When As1 Ba1 Li2 P1 (I4mm) is calculated with MS-PBEl, the mean electron effective mass is 0.41 m_e.

When wurtzite BeTe (P63mc) (+0.75% biaxial strain in the (11-20) plane) is calculated with PBEsol, the energy relative to the unstrained cell is 0.866 meV/atom and the mean in-plane stress, positive in tension is 1.015 GPa.

We ran rVV10 on Mo1 Nb1 S1 Se3 (P3m1) and found that its formation energy is -0.8 eV/atom.

We ran MS-PBEl on F1 O3 Se1 Y1 (P2_1/m) and found that its computed smallest direct gap is 4.563 eV.

We ran r2SCAN on Al1 Ga1 N2 (Pmn2_1) and found that its formation energy is -1.1 eV/atom.

We ran r2SCAN on Cu1 Rh1 Te4 (P2/m) (under an applied pressure of 8 GPa) (remark: without LO-TO splitting) and found that its highest zone-center phonon frequency is 230 cm-1.

When Cd2 Mg1 Se6 Zn3 (P3m1) is calculated with PBEsol (remark: doubtful), the mean electronic relative permittivity is 7.188 and the long-wavelength refractive index (mean over directions) is 2.681.

As measured, FeGaO3 (Pna21) has a band gap of 2.7 eV (approximate value, photocatalyst sample). When gallium ferrite (P6_3/mmc) is calculated with optB86b-vdW (remark: not the ground state; doubtful: the gap is so narrow that the bands may be crossed or inverted), the computed band gap is 0.1 eV.

We ran PET-MAD-S 1.6 (machine-learned potential) on In2 S1 Se2 (C2/m) (remark: without LO-TO splitting) and found that its highest zone-center phonon frequency is 267 cm-1.

We ran PBEsol on Au2 Cu1 In1 Pd1 (P3m1) and found that its formation energy is 0.0 eV/atom.

When NbCr3C4 (Pm-3m) is calculated with HISS, the bulk modulus is 270 GPa.

We ran GFN1-xTB (tight binding) on SnGe3Si6 (R3m) (+1.2% biaxial strain in the (0001) plane) and found that its volume is 24 Å³/atom.